Computed values

According to r2SCAN meta-GGA, CrBe2 (P63/mmc) (at 600 K) has a κ<sub>ph</sub> ∥ a of 17 W m⁻¹ K⁻¹, a lattice thermal conductivity along [010] of 17 W m⁻¹ K⁻¹ and a κ<sub>L</sub>,c of 20 W m⁻¹ K⁻¹.
At the r2SCAN meta-GGA level, LaMg2NbN4 (Pmn21) (at 300 K) shows a lattice thermal conductivity of 8.7 W m⁻¹ K⁻¹, a κ<sub>lat</sub> without phonon-isotope scattering of 8.8 W m⁻¹ K⁻¹, a κ<sub>L</sub> at 100 nm grain size of 4.4 W m⁻¹ K⁻¹, a phononic thermal diffusivity of 4.1 mm²/s, a C<sub>V</sub> per unit volume of 2.09 MJ/(m³ K) and a heat-capacity-weighted phonon–phonon linewidth in per cent of frequency of 1.2.